First-principles data

We ran r2SCAN on the HfZr₂IrAu₂Al₃ (100) surface (Amm2, orthorhombic) (Au₂Al₃ termination above HfZr₂Ir and, on the other side, HfZr₂Ir termination above Au₂Al₃) and found that its average surface energy is 2.17 J/m^2 and its mean direction-averaged surface stress (tensile positive) is 1.8 N/m.
When a Se interstitial (Seᵢ) in Ga₅As₃Se₃ (Pmm2, orthorhombic) (in the growth that favours it most) is calculated with r2SCAN+rVV10 with HSE06 band edges (remark: further charges may be stable), the formation energy with the Fermi level at midgap is 1.86 eV.
When the AgBiCr₂O₈ (112) surface (I-4, tetragonal) (O termination above O and O, from the bulk band edges) is calculated with HSE06, the electron affinity (EA) is 5.30 eV.
We ran r2SCAN with HSE06 band edges on CaFe2O4-type MgAl₂O₄ and found that its p-type limit of EF − EV is 1.25 eV and its depth of the n-type pinning level below EC is 2.16 eV.
When an Al interstitial (Alᵢ) in monoclinic GaAlO₃ (C2/m, monoclinic) is calculated with HSE06, the trap level Et − Ev (3+/+) is 3.81 eV and the trap depth Ec − Et (3+/+) is 1.38 eV.
When the (10-11) surface of Ba3Y4O9 (R32) (ending in O over O and Ba) is calculated with r2SCAN, the change in distance of the outermost O atoms from the slab midplane on relaxation is -0.39 angstrom.
When the (110) surface of MgFeSi2O6 (C2/c) (ending in O over Fe) is calculated with r2SCAN+U, the local moment on the iron atoms nearest the surface is 3.31 μ_B.
When a Cd vacancy defect (VCd) in MgCdZn₂Se₄ (I-42m, tetragonal) (in the growth that favours it most) is calculated with r2SCAN+rVV10 with HSE06 band edges (remark: further charges may be stable), the formation energy with the Fermi level at midgap is 1.61 eV.